* perovskite BaTiO₃ with 2 Ba replaced by La and 2 Ti by Ga in a supercell of 8 formula units, one SQS supercell relaxed to zero stress, Cm symmetry: r²SCAN+rVV10 (remark: not checked against measurements) mean bond length of La 2.700 Å, shortest bond of La 2.535 Å, effective coordination number of La 11.3, largest displacement of La from its ideal site 0.17 Å, mean bond length of Ba 2.827 Å, shortest bond of Ba 2.759 Å